According to r2SCAN on r2SCAN+rVV10 geometries, reacted TaCl5 (split into Cl4Ta (on Si and Ti) and Cl (on Ti)) on bare (001) surface of C54-TiSi₂ (coverage 0.64 per nm²) (remark: the thin slab distorts; the surface is metastable, as it has a lower form; other products may be lower) has a Φ (with adsorbate) of 4.45 eV. At the rev-vdW-DF2 level, the Al-terminated θ-CuAl₂(001) slab with one Rh-for-Al substitution in its top atomic layer (Rh relaxes off the site) (remark: this method missed its lab check on pure metals) shows an E_f(Rh_Al) with respect to solid Rh and Al of -0.70 eV and an energy of segregation from the corresponding site 4.7 Å deep to this site (negative if favorable) of 0.13 eV. According to PBEsol, a superlattice of alternating rutile TiO₂ and ZrO₂ layers in the (110) orientation (3 and 1 cation planes in turn, stress-free, space group Pm, the ideal rutile cell's axes a ≤ b) (remark: the same calculation in r2SCAN+rVV10 missed its lab check; the rutile cell can't hold a distortion that may lower it; functionals give different space groups; the cell is polar, so this may be a frozen ferroelectric's response; undoped rutile TiO2 comes out much too soft) has an a-axis soft-mode frequency of 124 cm-1, a soft-mode frequency (E ∥ b) of 124 cm-1, a soft-mode frequency (E ∥ c) of 79 cm-1, a soft-mode fraction of the ionic dielectric constant along a of 0.67, a ratio of the soft-mode dielectric strength to the ionic permittivity along b of 0.67 and a soft-mode fraction of the ionic dielectric constant along c of 0.31. At the r2SCAN level, the C(S)–C(S) pair in 2H-molybdenum disulfide (2H polytype, at the measured lattice, charge 0) shows an average Bader charge of 3 Mo atoms 1.8 Å from the defect center of 1.39 e and an average Bader charge of 12 S atoms 3.5 Å from the defect center of -0.65 e. According to rev-vdW-DF2//r2SCAN+rVV10, the reaction Zn* + 2 F* + 2 H2O(g) → Zn vacancy + Zn(OH)2(g) + 2 HF(g) at a top Zn atom (originally bonded to 4 F and 1 O) on fluorinated wurtzite ZnO(10-10), with 11.9 F per nm² (1.34 nm² cell) (remark: r2SCAN+rVV10 missed its lab check on which materials etch; the surface is metastable, as it has a lower form) has a total reaction energy per atom removed of 2.78 eV. At the r2SCAN+rVV10 level, O₂ on hydroxylated monoclinic HfO₂(001) with 7.6 bridging OH per nm² (coverage 0.95 per nm², intact) shows a min. d(O–Hf), adsorbate O to surface Hf of 3.01 Å, a d_min(H···O) for O-H···O hydrogen bonds donated by the surface of 2.29 Å and a largest O-O bond length change upon adsorption of 0.001 Å. According to PBEsol ΔSCF on r2SCAN+rVV10 geometries, a surface N atom (bonded to 2 H and Si, and to Ga of the adsorbate; donating an H bond to N; level with the adsorbate-free surface's top heavy atom) beside the adsorbed product of the step N-H* + GaEt3 → N-GaEt2* + C2H6 on β-Si₃N₄(0001) slab terminated by 6.0 NH₂ and 6.0 NH per square nanometer of surface (coverage 0.67 per nm²) (remark: its lab check passed, but had no case like this; the product may have lower forms) has a N 1s binding energy (referenced to the vacuum level of the adsorbate-free surface, calibrated to one measured line) of 402.75 eV and an EB(N 1s) − EB(substrate N 1s) of 2.20 eV. At the r2SCAN level, interstitial H in amorphous In-Zn oxide (In:Zn = 1:3) (charge -1, as a hydroxyl whose O is bonded to Zn at 1.96 Å, In at 2.13 Å, with the next O 2.13 Å from H) (remark: a learned potential made the glass; this method's wavenumbers just missed their lab check) shows a harmonic O–H stretch wavenumber of 3698 cm-1, an O-H bond length of 0.966 Å and a Bader net charge on hydrogen of 0.56 e. According to RPBE, complex of one Pd atom on an Si site and one Si vacancy in palladium silicide (Pd₂Si) in P-62m, no. 189 (remark: the same calculation in r2SCAN missed its lab check on diffusion in compounds; may not be converged with the cell's size; the crystal distorts easily, so it may depend on the cell) has an Em along c of 0.30 eV and a c-axis diffusion activation energy Q, E_f + Em, stoichiometric composition at 300 °C of 3.01 eV. At the scalar-relativistic ωB97M-V level, an isolated pair of neutral Cu and Zr atoms (lowest electronic state found, head-on collision, by centre-of-mass energy) (remark: not checked against measurements) shows a distance of closest approach at 1000 eV of 0.604 Å and a distance of closest approach at 3000 eV of 0.4229 Å. At the transition-state theory on PBE0-D3(BJ) level, the gas-phase reaction AlEt2Cl + H2O → AlEtCl(OH) + C2H6 (remark: not checked against measurements; the reactants first form a complex; the barrier from the reactants' complex may be much higher) shows a log10(k′/s⁻¹), with k′ the pseudo-first-order rate constant at 100 Pa co-reactant and 200 °C of 4.5, a log10(k′/s⁻¹), with k′ the pseudo-first-order rate constant at 100 Pa co-reactant and 300 °C of 4.1 and a log10(k′/s⁻¹), with k′ the pseudo-first-order rate constant at 100 Pa co-reactant and 400 °C of 3.9. At the binary-encounter-Bethe (BEB) theory on Hartree-Fock orbitals with an ωB97M-V threshold level, gaseous HNSi (name: iminosilylene) (remark: not checked against measurements) shows a rate coefficient for ionization by electron impact (Maxwell–Boltzmann distribution, k_BT_e = 2 eV) of 2.4e-16 m³/s, a rate coefficient for ionization by electron impact (Maxwell–Boltzmann distribution, k_BT_e = 3 eV) of 1.9e-15 m³/s, a rate coefficient for ionization by electron impact (Maxwell–Boltzmann distribution, k_BT_e = 5 eV) of 1.1e-14 m³/s and a rate coefficient for ionization by electron impact (Maxwell–Boltzmann distribution, k_BT_e = 10 eV) of 5e-14 m³/s.